First-principles data

- Cl₃I₃La₂ in No. 38, +1.5% uniaxial strain along [100]: PBE+D3(BJ) frequency of the lowest Γ-point optical mode (negative values denote imaginary frequencies) 47.63 cm-1, ⟨ε_∞⟩ 5.032
- Co₂NiPtSi₄ in No. 6: PET-OMat-S (machine-learned potential) frequency of the lowest Γ-point optical mode (negative values denote imaginary frequencies) 114.2 cm-1
- Ag2SeBr6 in Fm-3m: GGA-PBE frequency of the lowest Γ-point optical mode (negative values denote imaginary frequencies) -79.54 cm-1, birefringence Δn (n_e − n_o) 0.000
- wurtzite AlN in No. 186: GGA-PBEsol frequency of the lowest Γ-point optical mode (negative values denote imaginary frequencies) 234.4 cm-1, ⟨ε_∞⟩ 4.580, direction-averaged n(0) 2.140, birefringence Δn (n_e − n_o) 0.053 [expt.: electronic permittivity 4.6, refractive index 2.2 (wurtzite, 300 K)]
- Ge₂Si in No. 119, +2% biaxial strain in the (110) plane: Tersoff (force field) frequency of the lowest Γ-point optical mode (negative values denote imaginary frequencies) 134.5 cm-1
- GeSSe, isolated sheet, +1% biaxial strain in its plane: MACE-MPA-0 (machine-learned potential) frequency of the lowest Γ-point optical mode (negative values denote imaginary frequencies) 120.2 cm-1
- cubic double perovskite Ba₂MgO₆W, -4.5% uniaxial strain along [001], other dimensions held: GGA-PBE frequency of the lowest Γ-point optical mode (negative values denote imaginary frequencies) 104.9 cm-1, ⟨ε_∞⟩ 4.561, direction-averaged n(0) 2.136, birefringence Δn (n_e − n_o) -0.009
- AlInO₃ in No. 140: GGA-PBEsol frequency of the lowest Γ-point optical mode (negative values denote imaginary frequencies) -274.5 cm-1
- BClN₂Sr₂ in No. 166: PET-OMAD-S (machine-learned potential) frequency of the lowest Γ-point optical mode (negative values denote imaginary frequencies) 49.73 cm-1
- cubic CsPbF3 in Pm-3m, +1% biaxial strain in the (001) plane: GGA-PBE frequency of the lowest Γ-point optical mode (negative values denote imaginary frequencies) -64.30 cm-1
- GeSi4C5 in I-4: SevenNet-l3i5 (machine-learned potential) frequency of the lowest Γ-point optical mode (negative values denote imaginary frequencies) 240.7 cm-1
- purple plague (Al₂Au) in No. 225, -1% uniaxial strain along [111]: GGA-PBEsol frequency of the lowest Γ-point optical mode (negative values denote imaginary frequencies) 229.2 cm-1